* V5B2Sb (I4/mcm, no. 140): r²SCAN zz component of the B electric-field-gradient tensor in its principal axis system 0.51 ×10²¹ V/m², electric field gradient asymmetry η at the boron nucleus 0.19, absolute value of the nuclear quadrupole coupling constant of boron 0.503 MHz, highest-frequency B NQR line 0.253 MHz, zz component of the Sb electric-field-gradient tensor in its principal axis system 8.49 ×10²¹ V/m², electric field gradient asymmetry η at the antimony nucleus 0.00
* YScCTe (P-6m2, no. 187): r²SCAN zz component of the Y electric-field-gradient tensor in its principal axis system 1.78 ×10²¹ V/m², electric field gradient asymmetry η at the yttrium nucleus 0.00, zz component of the Sc electric-field-gradient tensor in its principal axis system 0.62 ×10²¹ V/m², electric field gradient asymmetry η at the scandium nucleus 0.00, absolute value of the nuclear quadrupole coupling constant of scandium 3.30 MHz, highest-frequency Sc NQR line 0.706 MHz
* Sr2MnO4 (P21/c, no. 14): r²SCAN+U zz component of the Mn electric-field-gradient tensor in its principal axis system 5.15 ×10²¹ V/m², electric field gradient asymmetry η at the manganese nucleus 0.70, absolute value of the nuclear quadrupole coupling constant of manganese 41.1 MHz, highest-frequency Mn NQR line 11.4 MHz
* CaPd2Sn (R-3m, no. 166): r²SCAN zz component of the Ca electric-field-gradient tensor in its principal axis system -2.99 ×10²¹ V/m², electric field gradient asymmetry η at the calcium nucleus 0.00, absolute value of the nuclear quadrupole coupling constant of calcium 2.95 MHz, highest-frequency Ca NQR line 0.631 MHz, zz component of the Pd electric-field-gradient tensor in its principal axis system 8.80 ×10²¹ V/m², electric field gradient asymmetry η at the palladium nucleus 0.00